DFT results

Hf2SnS2Se4 (P3m1), As substituting for Se (site 2 of 4), 1 in 16 | SCAN+rVV10 (remark: doubtful: the cell isn't fully relaxed) | net spin moment of the cell: 0.556 μB | largest spin moment on one atom: 0.124 μB
SnMn4O8 (C2/m), V_O^{0} center (site 3 of 3), 26-atom cell | OFR2 (remark: not the ground state) | net spin moment of the cell: 32 μB | largest spin moment on one atom: 4.132 μB
CaF2 (Fm-3m), Cu_Ca center, 1 in 16 | DFT-PBEsol | net spin moment of the cell: 1 μB | largest spin moment on one atom: 0.746 μB
scheelite-type UGeO4, Ge_U^{0} center, 24-atom cell | DFT-r2SCAN | net spin moment of the cell: 4 μB | largest spin moment on one atom: 1.658 μB
wurtzite InP, Ir_In center, 1 in 18 | optB86b-vdW (remark: doubtful) | net spin moment of the cell: 0.497 μB | largest spin moment on one atom: 0.173 μB
beta-TeO3, P_Te center, 1 in 8 | mBJ | net spin moment of the cell: 1 μB | largest spin moment on one atom: 0.176 μB
alpha-TeO2 (P41212), Co substituting for Te, 1 in 8 | DFT-r2SCAN | net spin moment of the cell: 3 μB | largest spin moment on one atom: 2.108 μB
VPdTe4, Fe substituting for V in a sheet, 1 in 6 | HISS (remark: doubtful) | net spin moment of the cell: 6.527 μB
monoclinic Cu2SiS3 (Cc), Fe_Si center, 1 in 6 | DFT-PBEsol | net spin moment of the cell: 4 μB | largest spin moment on one atom: 2.929 μB
SrAs (Immm), neutral As vacancy, 32-atom cell | mBEEF (remark: doubtful) | net spin moment of the cell: 0.500 μB | largest spin moment on one atom: 0.044 μB
MnAg2I4 (P-42m), Ga_Mn center, 1 in 4 | DFT (LDA) | net spin moment of the cell: 15.99 μB | largest spin moment on one atom: 4.628 μB
KLaTi2O6 (P4/mmm), N substituting for O (site 2 of 3), 16.7% N | DFT (LDA) | net spin moment of the cell: 1 μB | largest spin moment on one atom: 0.779 μB
Al2BiLaO6 (Imm2), P_O center (site 2 of 3), 16.7% P | DD-RSH-CAM (remark: doubtful) | net spin moment of the cell: 0.250 μB | largest spin moment on one atom: 0.086 μB
Cs2SCl4Br2 (I4/mmm), Se_Br center, 1 in 8 | N12 | net spin moment of the cell: 1.001 μB | largest spin moment on one atom: 0.439 μB
VScO4 (C2/c), Ru_V center, 1 in 4 | mBEEF | net spin moment of the cell: 1 μB | largest spin moment on one atom: 0.617 μB
Zn2Ba2O2SeTe (P3m1), I_Se center, 1 in 4 | DFT-PBEsol (remark: doubtful: the moment doesn't fit the electron count, so bands are partly filled on this k-mesh) | net spin moment of the cell: 0.556 μB | largest spin moment on one atom: 0.033 μB
WZn2MnO6 (R3), Cd_Mn center, 1 in 4 | DFT-PBEsol (remark: not the ground state) | net spin moment of the cell: 15 μB | largest spin moment on one atom: 4.065 μB
Al5Ga2Sb7 (R3m), Pb_Al center (site 3 of 5), 20% Pb | r2SCAN+rVV10 (remark: doubtful: the moment doesn't fit the electron count, so bands are partly filled on this k-mesh) | net spin moment of the cell: 0.560 μB | largest spin moment on one atom: 0.121 μB
TiK2S3 (C2/c), Bi_Ti center, 1 in 4 | DFT-r2SCAN (remark: doubtful) | net spin moment of the cell: 0.332 μB | largest spin moment on one atom: 0.038 μB
B-Nb2O5, Y_Nb center, 8.33% Y | mBEEF | net spin moment of the cell: 2 μB | largest spin moment on one atom: 0.687 μB
TlRbI2 (R-3m), Pb_Tl center, 1 in 7 | PBEsol+SOC (remark: doubtful) | net spin moment of the cell: 0.106 μB | largest spin moment on one atom: 0.009 μB
2H-SnS2 (P-3m1), W substituting for Sn, 1 in 9 | r2SCAN+rVV10 | net spin moment of the cell: 2 μB | largest spin moment on one atom: 1.105 μB
Sr2CoReO6 (P21/c), F substituting for O (site 1 of 3), 1 in 24 | r2SCAN+rVV10 (remark: not the ground state; doubtful) | net spin moment of the cell: 9 μB | largest spin moment on one atom: 2.597 μB
Pd3V (Pm-3m), In_V center, 1 in 8 | r2SCAN+D3(BJ)-ATM (remark: doubtful) | net spin moment of the cell: 9.973 μB